[LDA] Pd3S (Cmcm): mean atomic volume = 14.8 Å³/atom
[r2SCAN] BaCaTaN3 (C2/c): mean atomic volume = 16.4 Å³/atom
[r2SCAN] Li2Ni6RhH9 (P-3m1): mean atomic volume = 6.7 Å³/atom
[rev-vdW-DF2] WSi4As2P4 (P-6m2): mean atomic volume = 20.2 Å³/atom
[r2SCAN] Nb6IrSi (F4132): mean atomic volume = 16.8 Å³/atom
[HSE06] SrLaZrTaO4N2 (P21): mean atomic volume = 13.5 Å³/atom
[r2SCAN] Mg2PtH (I4/mcm): mean atomic volume = 14.2 Å³/atom
[r2SCAN] Sc2CuSi3 (P-6m2): mean atomic volume = 16.4 Å³/atom